Calculated properties

* NaNi2Si2 in I4/mmm: DFT (r2SCAN) formation enthalpy -0.30 eV/atom
* hexagonal BN in P$\bar{6}$m2: DFT (r2SCAN) formation enthalpy -1.38 eV/atom [experimental value: BN (phase not stated): formation enthalpy -252 kJ/mol (298 K)]
* trigonal Ti$_9$In$_4$C$_6$ in P3m1: DFT (r2SCAN) formation enthalpy -0.82 eV/atom
* Y2Fe3Si6 in P-3m1: DFT (r2SCAN) formation enthalpy -0.46 eV/atom
* triclinic Sn$_4$Ge$_4$Cl$_3$F$_{13}$ in P1: r²SCAN+rVV10 formation enthalpy -2.10 eV/atom
* trigonal V$_4$Al$_2$CN in P$\bar{3}$m1: DFT (r2SCAN) formation enthalpy -0.74 eV/atom
* Sm4Re3Al5 in C2, no spin: DFT (r2SCAN) formation enthalpy -0.39 eV/atom
* monoclinic Ni$_2$Pd$_4$AgAu$_3$ in C2/m: r²SCAN+rVV10 formation enthalpy -0.05 eV/atom
* trigonal ordered Na$_{0.5}$Li$_{2.5}$MgV$_4$B$_9$F in P3m1: DFT (r2SCAN) formation enthalpy -0.88 eV/atom
* hexagonal K$_2$Zn$_3$Bi$_3$ in P6$_3$/mcm: r²SCAN+rVV10 formation enthalpy -0.09 eV/atom
* trigonal ordered Mg$_{2.5}$Zn$_{1.5}$Ta$_2$O$_9$ in P3: DFT (r2SCAN) formation enthalpy -2.80 eV/atom
* monoclinic Na$_3$Y$_4$AgSe$_6$S$_2$ in P2/m: DFT (r2SCAN) formation enthalpy -1.88 eV/atom
* hexagonal CsPaO$_3$ in P6$_3$/mmc: DFT (r2SCAN) formation enthalpy -3.28 eV/atom
* β-MoB: DFT (r2SCAN) formation enthalpy -0.52 eV/atom [experimental value: MoB (phase not stated): formation enthalpy -21 kcal/mol, or -0.455 eV/atom (298 K)]
* orthorhombic InSnS$_2$Cl in Pnma: r²SCAN+rVV10 formation enthalpy -0.82 eV/atom
* Ni16Ge15Te in Pm: DFT (r2SCAN) formation enthalpy -0.20 eV/atom